Q: What does DFT-r2SCAN give for a W4Ti(11-1) slab [C2/m]?
A: The specific surface energy is 3.57 J/m^2.

Q: What does DFT-r2SCAN give for a MnAg2SiSe4(110) slab [Pc]?
A: The specific surface energy is 0.25 J/m^2.

Task: estimate the DFT-r2SCAN result for a Ti5ON4(105) slab [Immm].
Answer: specific surface energy 1.38 J/m^2

Task: estimate the DFT-r2SCAN result for the (010) surface of TlCuZrS3 [Cmcm].
Answer: specific surface energy 0.19 J/m^2

Task: estimate the DFT-r2SCAN result for a PtZnNa2O4(10-1) slab [P2/c].
Answer: specific surface energy 1.06 J/m^2

Q: What does DFT-r2SCAN give for an elpasolite InAgCs2Cl6(210) slab (remark: perhaps lowered by a distortion)?
A: The specific surface energy is 0.27 J/m^2.

Task: estimate the r2SCAN+rVV10 result for a stillwellite-type PrGeBO5(10-10) slab [P3_1].
Answer: specific surface energy 1.24 J/m^2

Task: estimate the r2SCAN+rVV10 result for the (11-1) surface of ZnZrNb2O8 [P2].
Answer: specific surface energy 1.26 J/m^2